Simulation summary

[r²SCAN+rVV10] zinc-blende ZnS(110), with one H2S for each top Zn, a third of them split into SH and H, N atom (in C6H7N; bonded to 2 H and C, and to Zn of the surface; donating an H bond to S) of reacted aniline (bonded to the surface, from which H2S came loose), coverage 0.82 per nm² (remark: the surface is metastable, as it has a lower form; other products may be lower): shortest N–H bond length = 1.02 Å, longest N–H bond length = 1.03 Å, N–C bond length = 1.44 Å, adsorbate–substrate bond distance d(N–Zn) = 2.08 Å, r(H···S) as hydrogen-bond donor = 2.50 Å, height above the topmost non-hydrogen atom of the adsorbate-free surface = -0.4 Å